{"formula": "Bi2PbMg", "sg": "P4/mmm", "xc": "LDA", "average volume per atom [Å3/atom]": 27.8}
{"formula": "ordered WGe0.5Si0.5O4", "sg": "Cmm2", "xc": "PBEsol", "average volume per atom [Å3/atom]": 9.8}
{"formula": "ordered Sb2Se0.75Te0.25", "sg": "P3m1", "case": "under biaxial strain of -2.4% in the (0001) plane", "xc": "PET-OMat-S (machine-learned potential)", "remark": "doubtful: it relaxed to a cell whose proportions differ from the given one's by over 8%", "average volume per atom [Å3/atom]": 29.1}
{"formula": "RuZrGe2Si2", "sg": "C2", "xc": "PBE", "average volume per atom [Å3/atom]": 15.8}
{"formula": "ordered Hf0.5Ti0.5S2", "sg": "P-3m1", "xc": "r²SCAN+D3(BJ)", "average volume per atom [Å3/atom]": 20.7}
{"formula": "ordered NaTa0.5Nb0.5O3", "sg": "R3", "xc": "SevenNet-0 (machine-learned potential)", "average volume per atom [Å3/atom]": 12.4}
{"formula": "ordered NbAs0.5P0.5", "sg": "Imm2", "case": "under uniaxial strain of +1.5% in the [001] direction", "xc": "PBE", "average volume per atom [Å3/atom]": 17.1}
{"formula": "MoTiS2Se2", "sg": "P3m1", "xc": "optB88-vdW", "average volume per atom [Å3/atom]": 20.3}